Simulation summary

* Hf1 Mg3 N6 Ti2 [No. 12]: DFT-r2SCAN CBM effective mass 0.47 m_e
* La3Ir2Ga2 [Pbcm]: DFT-r2SCAN n(La 5d) per atom summed over filled states 2.1, band center ε_5d − EF of occupied La states -2.31 eV, n(La 4f) per atom summed over filled states 0.2, band center ε_4f − EF of occupied La states -1.75 eV, n(Ir 5d) per atom summed over filled states 8.0, band center ε_5d − EF of occupied Ir states -2.58 eV
* Bi2 Fe1 Na1 O6 [No. 146]: DFT-HSE06 calculated bandgap 1.59 eV
* As1 P1 Se3 [No. 46]: r2SCAN+rVV10 main component Vzz of the EFG tensor at As -10.6 ×10²¹ V/m², EFG asymmetry parameter η at the As site 0.19, magnitude of e²qQ/h at the As site 79.6 MHz, highest nuclear quadrupole resonance frequency of arsenic 40.0 MHz, main component Vzz of the EFG tensor at P -8.03 ×10²¹ V/m², EFG asymmetry parameter η at the P site 0.12